tetragonal Ta2W2Si7Ge (No. 107) / r2SCAN / formation energy per atom: -0.30 eV atom⁻¹
In2Al2Sb3As (P-4m2) / PBEsol / formation energy per atom: -0.12 eV atom⁻¹
monoclinic V2Nb2CN3 (No. 10) / PBEsol / formation energy per atom: -1.05 eV atom⁻¹
cubic PtIr (No. 221) / HSE06 / formation energy per atom: 0.42 eV atom⁻¹
rhombohedral LaNa2O6I (No. 148) / LDA (remark: doubtful: it includes the strain energy of another functional's geometry) / formation energy per atom: -1.67 eV atom⁻¹
cubic AlCu2Ta (No. 225) / HSE06 / formation energy per atom: 0.01 eV atom⁻¹
HfZr3Ag2 (P4mm) / vdW-DF-cx / formation energy per atom: -0.12 eV atom⁻¹
tetragonal MoTa5Si2 (No. 115) / PET-MAD-S 1.6 (machine-learned potential) / formation energy per atom: -0.33 eV atom⁻¹
orthorhombic VZrC (No. 65) / r2SCAN-L (remark: doubtful: it includes the strain energy of another functional's geometry) / formation energy per atom: -0.57 eV atom⁻¹
cubic ZrScSi4 (No. 216) / r2SCAN-L / formation energy per atom: -0.13 eV atom⁻¹
hexagonal In3Rh2Sc3 (No. 189) / rVV10 (remark: doubtful: it includes the strain energy of another functional's geometry) / formation energy per atom: -0.63 eV atom⁻¹
cubic NiIrV6 (No. 200) / MACE-MPA-0 (machine-learned potential) / formation energy per atom: -0.32 eV atom⁻¹
trigonal Mo2W2NbC5 (No. 156) / LDA (remark: doubtful: it includes the strain energy of another functional's geometry) / formation energy per atom: -0.22 eV atom⁻¹
monoclinic MoAs2 (No. 12), starting from the C2 structure / vdW-DF-C09 (remark: doubtful: it includes the strain energy of another functional's geometry) / formation energy per atom: -0.22 eV atom⁻¹
tetragonal HgLiCsSe2 (No. 119) / LDA / formation energy per atom: -0.96 eV atom⁻¹
orthorhombic Zn2BaGe2 (No. 69) / HSE06 (remark: doubtful: it includes the strain energy of another functional's geometry) / formation energy per atom: -0.42 eV atom⁻¹
orthorhombic SnHgSe (No. 67) / LDA / formation energy per atom: -0.24 eV atom⁻¹
monoclinic SrSi4O9 (No. 5) / r2SCAN / formation energy per atom: -3.07 eV atom⁻¹
cubic AlIrNb6 (No. 200) / r2SCAN+SOC / formation energy per atom: -0.39 eV atom⁻¹
orthorhombic Mo2TiB4 (No. 71) / PBEsol / formation energy per atom: -0.79 eV atom⁻¹
trigonal Mg2BaP2O8 (No. 147) / MACE-MPA-0 (machine-learned potential) / formation energy per atom: -2.89 eV atom⁻¹
SrCaPt2Ge6 (Amm2) / PBEsol / formation energy per atom: -0.64 eV atom⁻¹
Zn4SSeTe2 (Cm) / HSE06 / formation energy per atom: -0.72 eV atom⁻¹
monoclinic Ca5SrO6 (No. 12) / PBEsol / formation energy per atom: -2.99 eV atom⁻¹
rhombohedral Cu3HfSe3S (No. 160) / AM05 / formation energy per atom: -0.54 eV atom⁻¹
orthorhombic Rh5W3 (No. 38) / PBEsol / formation energy per atom: -0.23 eV atom⁻¹
cubic CdZnBa2 (No. 225) / SevenNet-0 (machine-learned potential) / formation energy per atom: -0.29 eV atom⁻¹
rhombohedral SnZn2Ba (No. 166) / rev-vdW-DF2 / formation energy per atom: -0.28 eV atom⁻¹
Zn4Si (Cmmm) / r2SCAN+SOC / formation energy per atom: 0.15 eV atom⁻¹
cubic CrMoTi2 (No. 225) / r2SCAN (remark: not the ground state) / formation energy per atom: -0.02 eV atom⁻¹
tetragonal BAl2P2As (No. 119) / PET-OMAD-S (machine-learned potential) / formation energy per atom: -0.24 eV atom⁻¹
tetragonal InNa2PS4 (No. 121) / r2SCAN / formation energy per atom: -0.82 eV atom⁻¹